First-principles data

With r²SCAN with spin–orbit coupling, we obtain for electrons as charge carriers in Ag2S (P2_12_12_1, orthorhombic) (remark: The undoped crystal's own electrons and holes change the coefficient by 10 μV/K or more up to 10¹⁹ per cm³ at 300 K, up to 10¹⁹ at 600 K and up to 10²⁰ at 900 K, and the second set's often at heavier doping and lower temperature too. Those values hang on the overlap, and on giving electrons and holes the same relaxation time. r2SCAN can close a real gap. HSE06 gives these bands a gap of 0.11 eV) a max. power factor/τ (T = 300 K) of 2.5 ×10¹⁰ W/(m K² s), a max. power factor/τ (T = 600 K) of 5.4 ×10¹⁰ W/(m K² s) and a max. power factor/τ (T = 900 K) of 8.5 ×10¹⁰ W/(m K² s).